Computed values

A 2D form of FeSe was studied in HSE06 (remark: doubtful: this k-mesh is coarse for a metal), where its work function φ equals 4.41 eV.
Within PBE, a 2D form of HfVS4 (+2% biaxial strain in its plane) is found to have a work function φ of 5.99 eV.
Within r2SCAN, a 2D form of HfNbS4 (-1% biaxial strain in its plane) is found to have a work function φ of 5.45 eV.
A 2D form of NbSSe was studied in PBEsol (remark: doubtful), where its work function φ equals 5.86 eV.
Within MS2, a 2D form of HfSiTe (+2% biaxial strain in its plane) is found to have a work function φ of 4.85 eV.
Within r2SCAN, a sheet of Zr2Sn2SSe7 is found to have a work function φ of 6.01 eV.
Within revPBE, a sheet of Ti2Sn2ReSe10 (remark: doubtful) is found to have a work function φ of 5.32 eV.
A sheet of PbGeCTe was studied in LDA (remark: doubtful), where its work function φ equals 3.60 eV.